DFT results

trigonal rubidium potassium silver telluride RbKAg<sub>2</sub>Te<sub>2</sub> (space group P-3m1), Pb substitutional on Ag, on 1 of 8 sublattice sites; r²SCAN+rVV10; M<sub>tot</sub> per cell 1 μ_B; maximum site-projected spin moment 0.344 μ_B
trigonal MgZn<sub>3</sub>S<sub>2</sub>Se<sub>2</sub> (space group P3m1), neutral Zn interstitial, simulation box of 64 atoms; DFT-LDA; M<sub>tot</sub> per cell 0.000 μ_B; maximum site-projected spin moment 0.000 μ_B
orthorhombic barium titanium oxide BaTiO<sub>3</sub> (space group C222<sub>1</sub>), Ca substitutional on Ti (site 1 of 2), on 1 of 6 sublattice sites; DFT (PBEsol) (remark: doubtful); M<sub>tot</sub> per cell 2 μ_B; maximum site-projected spin moment 0.446 μ_B
monoclinic magnesium zinc sulfide MgZn<sub>2</sub>S<sub>3</sub> (space group Cm), In substitutional on Zn, on 1 of 10 sublattice sites; DFT (PBEsol) (remark: doubtful: it relaxed to a cell whose proportions differ from the given one's by over 8%); M<sub>tot</sub> per cell 0.924 μ_B; maximum site-projected spin moment 0.230 μ_B
tetragonal rubidium copper fluoride Rb<sub>2</sub>CuF<sub>5</sub> (space group P4/mmm), neutral Rb vacancy defect, simulation box of 32 atoms; vdW-DF-cx (remark: doubtful); M<sub>tot</sub> per cell 0.019 μ_B; maximum site-projected spin moment 0.603 μ_B
monoclinic Sn<sub>3</sub>GeO<sub>8</sub> (space group Cm), neutral Sn vacancy defect (site 1 of 3), simulation box of 36 atoms; r2SCAN meta-GGA; M<sub>tot</sub> per cell 4 μ_B; maximum site-projected spin moment 0.843 μ_B
rhombohedral CdInPS (space group R3m), Au substitutional on Cd, on 1 of 7 sublattice sites; DFT-LDA (remark: doubtful); M<sub>tot</sub> per cell 0.105 μ_B; maximum site-projected spin moment 0.019 μ_B
trigonal hafnium zirconium titanium sulfide HfZr<sub>2</sub>TiS<sub>8</sub> (space group P3m1), vanadium substitutional on Ti, on 1 of 4 sublattice sites; B1WC; M<sub>tot</sub> per cell 1 μ_B; maximum site-projected spin moment 1.305 μ_B